Simulation summary

PBEsol ΔSCF on r2SCAN+rVV10 geometries run on adsorbate-free Mo(110), C atom (bonded to 3 H and C) of intact adsorbed SiMe3(OEt), surface concentration Γ = 0.89 nm⁻² (remark: not checked against measurements) finished: core-level C 1s binding-energy shift (relative to C bonded to 3 H and C in gaseous SiMe3(OEt), after adding the adsorbate-free surface's work function) = -0.70 eV
ωB97M-V/SMD//B3LYP-D4 run on transition state of the first step in aqueous-phase Ge-Sn cleavage of the GeSn model compound GeH₂(OH)-SnH₃ by F⁻, 3 further explicit waters, etchant at 1 mol/L, direct path with no adduct; at this point: Ge-F forms and Ge-Sn breaks finished: Ge-Sn Wiberg bond order (bond to the leaving group) = 0.49, intrinsic atomic orbital charge on the central Ge = 1.03 e, intrinsic atomic orbital charge on the leaving Sn = 0.03 e, Ge-F Wiberg bond order (forming bond) = 0.54
RPBE ΔSCF on r2SCAN+rVV10 geometries run on clean RuAl(110), C atom (in C4H4S; bonded to H and 2 C, and to Al and Ru of the surface) of reacted thiophene (rearranged), surface concentration Γ = 1.00 nm⁻² (remark: its lab check passed, but had no case like this; other products may be lower) finished: core-level C 1s binding energy (from the Fermi level, calibrated to one measured line) = 284.54 eV
HSE06 on r2SCAN geometries run on Ga₂O₃ (amorphous), O atom (bonded to 3 Ga; 3.05 Å from the defect) at an O vacancy holding two H (charge +2; as one H on metal and a hydroxyl; the missing O was bonded to 4 Ga; nearest metals Ga at 1.8 Å, Ga at 2.1 Å, Ga at 2.2 Å, Ga at 2.4 Å and Ga at 3.3 Å) (remark: such values missed their lab check; a learned potential made the glass) finished: quadrupole coupling C_Q of ¹⁷O = 5.41 MHz
r2SCAN meta-GGA run on Si (Fd-3m) with B on 0.781% of the Si sites (3.9×10²⁰ cm⁻³), periodic array of neutral dopants, at the undoped r2SCAN lattice, no spin-orbit coupling (remark: the same calculation in HSE06 missed its lab check) finished: calculated change in the band gap on doping (between the host-like band edges) = -0.010 eV
HSE06 ΔSCF on r2SCAN+rVV10 geometries run on α-cristobalite SiO₂(101) surface with 4.9 single silanol groups per nm², O atom (in a molecule with no bond to the surface; bonded to H and C; accepting 2 H bonds from O, donating an H bond to O) of intact adsorbed iPrOH, surface concentration Γ = 0.61 nm⁻² (remark: its lab check passed, but had no case like this) finished: core-level O 1s binding energy (from the vacuum level of the adsorbate-free surface, calibrated to one measured line) = 538.62 eV, core-level O 1s binding-energy shift (relative to the substrate's own line) = 0.67 eV
HSE06 on r2SCAN geometries run on InGaZnO₄ (amorphous, low density, 4.75 g/cm³), O atom (bonded to 1 Ga and 3 Zn at 1.90 to 2.07 Å), undefected host, quenched structure no. 6 (remark: such values missed their lab check; a learned potential made the glass) finished: quadrupole coupling C_Q of ¹⁷O = -3.31 MHz
r2SCAN meta-GGA run on a-HfO₂/a-In₃GaZn₂O₈ interface with a nearby oxygen vacancy, 2.0 Å into the amorphous HfO2 from interface 1, total charge +2, reaction: H in the O vacancy + H on a nearby anion → the vacancy + H2 (remark: one path at one site in one model; only H's modes are counted; not checked against measurements) finished: zero-point correction to the forward barrier (with hydrogen) = -0.058 eV, zero-point correction to the forward barrier (with deuterium) = -0.041 eV, zero-point correction to the reverse barrier (with hydrogen) = -0.036 eV, zero-point correction to the reverse barrier (with deuterium) = -0.026 eV, zero-point correction to the reaction energy (with hydrogen) = -0.022 eV, zero-point correction to the reaction energy (with deuterium) = -0.016 eV
r2SCAN+rVV10 run on Y-doped layered hexagonal Ga₀.₇₅Sc₀.₂₅N (8.33% of cation sites, layers held flat), σ = 0, single SQS configuration, Ga₃₂Sc₁₂Y₄N₄₈ (remark: not checked against measurements) finished: energy relative to the wurtzite phase = 219.5 meV per formula unit
RPBE//rev-vdW-DF2 run on reaction cyclo[CCCCHCHCH]* → CCHCHCHCC* on Si-terminated tetragonal WSi2(112) (remark: the barrier may be too low, as DFT didn't follow the whole path) finished: activation barrier from the adsorbed reactant = 3.05 eV
rev-vdW-DF2//r2SCAN+rVV10 run on fluorinated m-HfO₂(-111), F areal density 18.3 × 10¹⁴ cm⁻², ligand transfer F* + AlCl3 → Cl* + AlFCl2, which hands Cl to a top Hf atom (originally bonded to 5 F and 3 O), periodic surface cell, 1.31 nm² in area (remark: not checked against measurements; other bonds change too; the starting site has a lower form; the surface is metastable, as it has a lower form) finished: reaction energy (from the separated reactants to the separated products) = 0.18 eV
optB88-vdW//rev-vdW-DF2 run on dissociation step *CH₃C(C)CHCC → *CH₃C(C)CHC + *C on the (0001) facet of Ru (remark: the same calculation in rev-vdW-DF2 missed its lab check) finished: activation barrier from the adsorbed reactant = 1.12 eV
HSE06 hybrid DFT run on wurtzite OZn, Mn-for-Zn substitution (Mn_Zn), charge +2, spin 3/2, about Cs symmetry, nucleus: O with 1 Mn at 1.82 Å and 3 Zn at 2.04 to 2.12 Å, 1.82 Å from the atom with the most spin, mean of 2 alike finished: principal ¹⁷O hyperfine value (smallest in size) = -3.37 MHz, principal ¹⁷O hyperfine value (middle in size) = -11.6 MHz, principal ¹⁷O hyperfine value (largest in size) = -21.2 MHz, core-polarization part of the isotropic ¹⁷O hyperfine coupling = 2.22 MHz
transition-state theory on HSE06-D3(BJ)//r2SCAN+rVV10 run on wurtzite CoO(0001) with 5.7 bridging OH per nm² (a model of cobalt's native oxide), reaction RuCp2 → C10H9Ru* + H* (by C-H scission, and then H2O leaves to the gas, taking the surface's OH with it; RuCp2 = bis(cyclopentadienyl)ruthenium), 1.40 nm² cell, gas at 10 Pa (remark: not checked against measurements) finished: Arrhenius activation energy of desorption of the gaseous product (250 °C) = 1.04 eV, log10 of the rate constant of desorption of the gaseous product in s⁻¹ (250 °C) = 6.7
HSE06 hybrid DFT run on Si-I, Cr interstitial (Crᵢ), Δμi = 0 for all elements, relative to the elemental phases (remark: a lower state may be missing; a hybrid suits this metal reservoir poorly; not checked against measurements) finished: formation energy with Fermi level in mid gap = 1.45 eV, most stable charge with Fermi level in mid gap = 1 e, formation energy with Fermi level at valence band top (charge +1) = 0.88 eV, formation energy with Fermi level at valence band top (charge 0) = 1.91 eV
r2SCAN-D4//ωB97X-D3(BJ) run on gas-phase dissociative electron attachment e⁻ + GaCl2(NMe2) → GaCl(NMe2) + Cl⁻ (remark: not checked against measurements) finished: thermochemical threshold energy at 0 K = 0.73 eV
ωB97M-V//ωB97X-D3(BJ) run on gaseous AlMe2(vinyl), name: dimethyl(vinyl)aluminium (remark: not checked against measurements) finished: vertical ionization energy = 9.78 eV, adiabatic ionization energy = 8.83 eV
r2SCAN+rVV10 on rescaled rev-vdW-DF2 geometries run on adatom of silicon on the (111)-oriented iridium surface, most favorable site, 1.7 Si atoms nm⁻² (remark: the same calculation in rev-vdW-DF2 missed its lab check on pure metals) finished: adsorption energy (Si taken from solid Si, negative if exothermic) = -1.41 eV
scalar-relativistic LDA run on an isolated pair of neutral Ta and Bi atoms, lowest electronic state found, relative to the separate atoms (remark: not checked against measurements) finished: interaction energy (1 Å apart) = 347.8 eV, interaction energy (1.1 Å apart) = 223.6 eV
r2SCAN+rVV10 run on orthorhombic (oIII, Pca2_1) HfO₂ with 1.56% of its oxygen sites left vacant without charge compensation, (001) film, ε_biaxial = 0%, Hf₃₂O₆₃ per cell finished: volume per cation site = 33.02 Å³, mean polar displacement of the anions from their fluorite sites = 0.294 Å, mean in-plane stress (positive if tensile) = 0.0 GPa
r2SCAN meta-GGA run on one Bi interstitial in FSG (SiOF) with 7% F, mean over the most stable site of each cell (remark: not checked against measurements; the glass is a bond-switching model) finished: transition level above valence band (+2/+1) = 1.61 eV, transition level above valence band (+1/0) = 3.11 eV, transition level above valence band (0/-1) = 5.81 eV
optB88-vdW on rev-vdW-DF2 geometries run on bare Ni(111) substrate, ordered monolayer of the thiol C4H10S (R-SH → RS* + ½ H2, R = butyl), 3.85 × 10¹⁴ molecules/cm², 1 per cell (remark: not checked against measurements; noisy by about 0.05 eV) finished: work function of the uncoated surface = 5.39 eV
r2SCAN meta-GGA run on amorphous In-Ga-Zn oxide (In:Ga:Zn = 1:3:2), Ga atom (bonded to 4 O; 2.47 Å from the defect) at an O vacancy holding two H (charge +2; as one H on metal and a hydroxyl; the missing O was bonded to 2 In, 1 Ga and 1 Zn; nearest metals Ga at 1.7 Å, In at 2.2 Å, Zn at 2.6 Å, In at 2.7 Å and Ga at 3.7 Å) (remark: such values missed their lab check; a learned potential made the glass) finished: quadrupole coupling C_Q of ⁷¹Ga = 37.1 MHz, field-gradient asymmetry η = 0.71
scalar-relativistic LDA run on free pair of neutral molybdenum and gold atoms, most stable electronic state found, E = 0 for the dissociated atoms (remark: not checked against measurements) finished: interaction energy (1.4 Å apart) = 39.45 eV, interaction energy (1.5 Å apart) = 24.68 eV, interaction energy (1.6 Å apart) = 14.82 eV, interaction energy (1.8 Å apart) = 3.950 eV, interaction energy (2 Å apart) = -0.675 eV, interaction energy (2.2 Å apart) = -2.479 eV
RPBE//rev-vdW-DF2 run on the reaction CH3Cl* → CH3* + Cl* on Al-terminated Al3Ta(110) finished: activation barrier from the adsorbed reactant = 0.75 eV, energy of the transition state relative to the gas-phase reactant = 0.77 eV
r2SCAN+rVV10 run on a free-standing (001) film of 6 cation layers cut from polar orthorhombic (Pca21) ZrO2, polar axis c, with 1 × (3 O replaced by 2 N) on each face per 27 Å² cell, faces named by its polarization as cut (remark: not checked against measurements; the film left that phase as it relaxed, and what it became depends on the search) finished: spacing between cation layers 1 and 2 (counted from the polarization's positive face) = 2.531 Å, spacing between cation layers 2 and 3 (counted from the polarization's positive face) = 2.316 Å, spacing between cation layers 3 and 4 (counted from the polarization's positive face) = 2.853 Å, spacing between cation layers 4 and 5 (counted from the polarization's positive face) = 2.229 Å, spacing between cation layers 5 and 6 (counted from the polarization's positive face) = 2.613 Å
HSE06+rVV10 on r2SCAN+rVV10 geometries run on Na adatom on free-standing 1H-MoS₂ monolayer with a MoS_3 vacancy cut from the upper face, one Mo removed with three of its S neighbours (remark: not checked against measurements) finished: barrier to pass through the sheet from where it lands (from above) = 1.57 eV, barrier to pass through the sheet from where it lands (from below) = 1.58 eV
r2SCAN-D4//PBE0-D3(BJ) run on gas-phase reaction W(OEt)6 + NH3 → W(NH2)(OEt)5 + EtOH (remark: not checked against measurements) finished: reaction enthalpy at 298 K = 53.1 kJ/mol
r2SCAN+rVV10 run on bare NiAl(110), reaction Hf(NMe2)4 → C8H23HfN4* + H* (by C-H scission; Hf(NMe2)4 = tetrakis(dimethylamido)hafnium) at a full inhibitor layer of aniline (bound by aniline → C6H6N* + ½ H2; 4.3 per nm²), less one molecule per cell,, 0.92 nm² cell (remark: not checked against measurements; crowded by its periodic images) finished: activation barrier (from the adsorbed state) = 1.46 eV
transition-state theory on rev-vdW-DF2//r2SCAN+rVV10 run on bare W(110), reaction Hf(OtBu)4 → Hf(OtBu)3* + OtBu* (Hf(OtBu)4 = tetrakis(tert-butoxo)hafnium) at a full inhibitor layer of butylphosphonic acid (bound by BuPO3H2 → PC4H10O3* + ½ H2; 5.4 per nm²), 1.48 nm² cell, gas at 10 Pa (remark: not checked against measurements; a structure isn't fully relaxed; a surface atom is drawn up, over an unknown barrier; from a constrained structure, not a true saddle; the final products' energy is unknown; the top may be a constrained point on the way into the layer; with estimated vibrations) finished: log10 of the net rate per site in s⁻¹, ignoring competing reactions (150 °C) = -111.6, log10 of the net rate per site in s⁻¹, ignoring competing reactions (250 °C) = -91.7, log10 of the net rate per site in s⁻¹, ignoring competing reactions (350 °C) = -78.1
ωB97M-V//ωB97X-D3(BJ) run on gaseous BMe(OH), name: hydroxo(methyl)boron finished: B 2p share of the orbital emptied by vertical ionization = 46 %, B 2s share of the orbital emptied by vertical ionization = 24 %, O 2p share of the orbital emptied by vertical ionization = 9 %, H 1s share of the orbital emptied by vertical ionization = 6 %, share of the orbital emptied by vertical ionization that lies outside the free atoms' occupied shells = 9 %, root-mean-square radius of the orbital emptied by vertical ionization = 1.5 Å
HSE06 hybrid DFT run on aluminum adatom on free-standing single-layer 1T-PtS₂ (remark: the same atoms are lower as another defect; a hybrid suits the metal reservoir poorly; not checked against measurements) finished: formation energy when neutral (from fcc Al) = 1.20 eV